Simulation summary

* LaIr2P (space group P6222): DFT-r2SCAN real dielectric function ε1(633 nm) 16, Im(ε) at 633 nm 25
* Y4RhSn8 (space group Pmm2): DFT-r2SCAN real dielectric function ε1(633 nm) -0.05, Im(ε) at 633 nm 19
* Sc5Ni4Rh (space group P4/mmm): DFT-r2SCAN real dielectric function ε1(633 nm) -2.1, Im(ε) at 633 nm 7.2
* La2CuAl (space group Imm2): DFT-r2SCAN real dielectric function ε1(633 nm) -7.1, Im(ε) at 633 nm 20